r2SCAN+rVV10 run on gadolinium-doped HfO₂ in the polar Pca2_1 phase, Gd on 12.5% of cation sites with compensating V_O on 3.12% of O sites, (111) film with εxx = εyy = +2% in the film plane, one Hf₂₈Gd₄O₆₂ SQS supercell, all polar units switched together via the tetragonal phase (remark: not checked against measurements; the tetragonal structure is distorted; the reversed state isn't stable) finished: barrier to reach the tetragonal phase = 16.4 meV per formula unit
HSE06 on r2SCAN+rVV10 geometries run on strontium-doped ZrO₂ in the polar Pca2_1 phase, Sr on 6.25% of cation sites with compensating V_O on 3.12% of O sites, (001) film with εxx = εyy = 0% in the film plane, one Zr₃₀Sr₂O₆₂ SQS supercell, all polar units switched together via the tetragonal phase (remark: not checked against measurements; the tetragonal structure is distorted; the reversed state isn't stable) finished: barrier to reach the tetragonal phase = 17.3 meV per formula unit